Calculated properties

[r2SCAN's harmonic phonons, and in part a learned potential's expansion of a structure that it relaxed and DFT didn't] CuGaSeS [I212121]: zero-point renormalisation (ZPR) of the bandgap using r2SCAN phonons = -70 meV, zero-point plus thermal band-gap renormalisation at 300 K (r²SCAN phonons) = -110 meV, band gap temperature coefficient near 300 K (r2SCAN phonons) = -0.249 meV/K